a-InGaZnO (In:Ga:Zn = 1:3:2), O atom (neighbours Ga at 1.82 Å (which has 4 O), Ga at 1.89 Å (5 O), Zn at 1.97 Å (5 O)), sample 6, generated by quenching, no defect introduced by r2SCAN ΔSCF (remark: not checked against measurements; a learned potential made the glass) → XPS chemical shift ΔE_b of the O 1s level relative to its mean in the defect-free film 0.00 eV
a-InGaZnO (In:Ga:Zn = 2:2:1), O atom (neighbours Ga at 1.91 Å (which has 4 O), Zn at 2.02 Å (4 O), Zn at 2.05 Å (4 O), In at 2.15 Å (5 O)), quenched structure 8, no defects, broadening of 1 eV, energy axis shifted so the ZnO peak matches experiment by r2SCAN with a full core hole (remark: not checked against measurements; a learned potential made the glass) → O K-edge absorption intensity at the top of peak 1 of 4 (as a cross section) 1.17 Mb, σ_peak (O K-edge, 2nd of 4 peaks) 0.79 Mb, σ_peak (O K-edge XAS, peak 3 of 4) 0.61 Mb, oxygen K-edge X-ray absorption cross section at peak 4 of 4 0.40 Mb
a-InGaO (In:Ga = 1:5), O atom (bonded to 3 Ga at 1.83 to 1.95 Å), sample 3, generated by quenching, no defect introduced by r2SCAN (remark: such values missed their lab check; a learned potential made the glass) → ¹⁷O quadrupole coupling C_Q (eQV_zz/h) 5.44 MHz, electric-field-gradient (EFG) asymmetry η 0.04
Si0.5Ge0.5(100)-(2×1):Cl surface with one Cl bonded to each dimer atom, one impact of a neutral 5 eV H atom, impinging normally, impact parameters 0.53 Å (Cl, 2.0 Å above the top) and 1.22 Å (Ge, at the top), slab 0 K, depth below the host's uppermost atom, negative if above by r2SCAN molecular dynamics (remark: one trajectory, not a mean) → slab kinetic energy at 68.5 fs 0.06 eV
α-cristobalite SiO2(101) at a hydroxyl coverage of 4.9 nm⁻² (one OH per silanol Si), reaction Al-O-H* + SiCl4 → Al-O-SiCl3* + HCl (next cycle's ligand exchange; following O-H* + AlMe3 → O-AlMe2* + CH4 and then O-AlMe2* + H2O → O-AlMe(OH)* + CH4 and then O-AlMe(OH)* + H2O → O-Al(OH)2* + CH4; the grafted Al is bonded to one O and one OH of the surface), simulation box cross-sectional area: 1.63 nm2 by transition-state theory on r2SCAN+rVV10 (remark: this method missed its lab check on barriers; a barrierless path may exist; the starting surface has a lower form) → common logarithm of the reaction rate in s⁻¹ per open site under 1 Torr of reactant gas at 100 °C 2.5, common logarithm of the reaction rate in s⁻¹ per open site under 1 Torr of reactant gas at 200 °C 2.1, common logarithm of the reaction rate in s⁻¹ per open site under 1 Torr of reactant gas at 300 °C 2.0, common logarithm of the reaction rate in s⁻¹ per open site under 1 Torr of reactant gas at 400 °C 1.8, log10 surface reaction rate constant (s⁻¹, from the adsorbed state, 100 °C) 7.3, log10 surface reaction rate constant (s⁻¹, from the adsorbed state, 200 °C) 8.2
β2(2×4) reconstruction of otherwise bare InAs(001), reaction C2H5* → H* + C2H4(g) (β-hydride elimination; the group's β H atom goes to a surface As atom that is bonded to its site) at a threefold atom at the trench's edge and the dimer atom that it bears (In-C2H5 and bare As), slab model with a 2.96 nm² lateral cell by transition-state theory on HSE06-D3(BJ)//r2SCAN+rVV10 (remark: not checked against measurements) → log k (base 10, s⁻¹) relative to the beginning of the reaction pathway, T = 400 °C 3.0, log k (base 10, s⁻¹) relative to the beginning of the reaction pathway, T = 550 °C 4.8, log k (base 10, s⁻¹) relative to the beginning of the reaction pathway, T = 700 °C 6.1
dissociation of AlH(CH3)2* into AlH(CH3)* and CH3* on the Al/Rh-terminated RhAl(110) surface precovered with 15.8 Rh atoms per nm², slab area 1.01 × 10⁻¹⁴ cm² per cell by optB88-vdW//rev-vdW-DF2 (remark: the same calculation in rev-vdW-DF2 missed its lab check on clean surfaces' barriers; a bond is so stretched that an adsorbate may be little more than its pieces; a pose with a barely broken bond is lower; an adsorbed state may be short-lived; the barrier may be far too high, as the top wasn't joined to the reactant; no saddle, as the path falls straight to the products) → energy at the proposed path's maximum minus that of the non-interacting adsorbed products 0.61 eV
β-phase Si3N4(0001) at coverages of 6.0 NH2 nm⁻² and 6.0 NH nm⁻², reaction N-H* + N-Al(NH2)2* → (N)2Al(NH2)* + NH3 (condensation; following N-H* + AlMe3 → N-AlMe2* + CH4 and then N-AlMe2* + NH3 → N-AlMe(NH2)* + CH4 and then N-AlMe(NH2)* + NH3 → N-Al(NH2)2* + CH4; the grafted Al is bonded to one N and two NH2 of the surface), simulation box cross-sectional area: 1.50 nm2 by HSE06-D3(BJ)//r2SCAN+rVV10 (remark: not checked against measurements) → activation energy 0.56 eV, reverse activation energy relative to the adsorbed products 0.11 eV
amorphous In-Ga-Zn oxide (In:Ga:Zn = 1:1:2), Zn atom (bonded to 4 O; 3.16 Å from the defect) at an O vacancy holding one H (charge +1; as H on metal; the missing O was bonded to 1 Ga and 3 Zn; nearest metals Zn at 1.8 Å, Zn at 1.8 Å, Zn at 2.2 Å, Ga at 2.7 Å and Zn at 3.3 Å) by LAK on r2SCAN geometries (remark: such values missed their lab check; a learned potential made the glass) → zinc-67 quadrupolar coupling C_Q 21.8 MHz
amorphous HfO2 on amorphous In3GaZn2O8, O atom (bonded to 1 In at 2.02 Å and 2 Hf at 2.11 to 2.12 Å; 2.4 Å from the defect's centre; 0.3 Å into the amorphous In3GaZn2O8 from the interface) at an O vacancy (charge 0; 0.7 Å into the amorphous In3GaZn2O8 from the interface) in a stack by r2SCAN ΔSCF on HSE06 geometries (remark: atoms' shifts narrowly missed their lab check; one small model of the interface) → O 1s core-level shift (CLS) referenced to the same atom in the defect-free cell 0.15 eV
α-Al2O3 (R-3c), Ga on Al's site next to interstitial O, charge -1, spin 1/2, about C1 symmetry, nucleus: O with 3 Al at 1.85 to 2.05 Å and 1 O at 1.86 Å, part of the defect, 1.86 Å from the atom with the most spin by HSE06 (remark: this charge is never the stable one) → isotropic hyperfine interaction with the oxygen-17 nucleus -68.8 MHz, A_dip(¹⁷O) (A∥ = A_iso + 2A_dip) -79.0 MHz, electric quadrupole interaction constant eQV_zz/h of O-17 -6.20 MHz, EFG asymmetry (V_xx − V_yy)/V_zz 0.51, ∫(ρ↑ − ρ↓) dV over the atom's Voronoi cell 0.443 electrons, s contribution to the site's PAW-sphere spin magnetisation 0.011 electrons
GaN, Mn_Ga–Li_Ga pair, charge -2, spin 2, about Cs symmetry, nucleus: Ga with 4 N at 1.93 to 1.96 Å, 3.23 Å from the atom with the most spin, mean of 2 alike by DD-PBE0 on HSE06 geometries → C_Q(⁶⁹Ga) -7.10 MHz, ∫(ρ↑ − ρ↓) dV over the atom's Voronoi cell 0.008 electrons
a-HfO2/a-Al2O3 interface with a nearby oxygen vacancy, layer: amorphous HfO2, distance from interface 1: 3.0 Å, bonded atoms: 3 Hf by r2SCAN (remark: one site in one model; a metastable level in HSE06; not converged with the cell's size; a lower structure may be missing; the same calculation in HSE06 missed its lab check) → +2/+1 trap level above the valence band edge of amorphous HfO2 3.30 eV
amorphous In-Zn oxide (In:Zn = 5:1), O atom (neighbours In at 2.08 Å (which has 5 O), In at 2.12 Å (5 O), In at 2.15 Å (6 O); 3.88 Å from the defect) at an O vacancy (charge 0; the missing O was bonded to 3 In; nearest metals In at 1.6 Å, In at 1.7 Å, In at 2.0 Å and In at 3.8 Å) by HSE06 ΔSCF on r2SCAN geometries (remark: not checked against measurements; a learned potential made the glass) → XPS chemical shift ΔE_b of the O 1s level relative to its mean in the defect-free film -0.75 eV
amorphous form of In2O3, 108 O atoms, sample 7, generated by quenching, no defect introduced by r2SCAN (remark: not checked against measurements; a learned potential made the glass) → mean O 1s core-level binding-energy shift in the initial-state approximation for the 44 sites bonded to 3 In, with respect to the mean of all O sites -0.20 eV, mean O 1s core-level binding-energy shift in the initial-state approximation for the 64 sites bonded to 4 In, with respect to the mean of all O sites 0.14 eV
bare MgO(100), N atom (in a molecule with no bond to the surface; bonded to H and 2 Si) of intact adsorbed SiMe3(NHSiMe3), coverage 0.71 per nm² by r2SCAN on r2SCAN+rVV10 geometries → ground-state Bader charge of N -1.99 e, final-state Bader charge of N, including the core-hole charge -1.56 e, increase in the adsorbate's Bader electron population with the core hole (an overestimate of the charge transfer) 0.08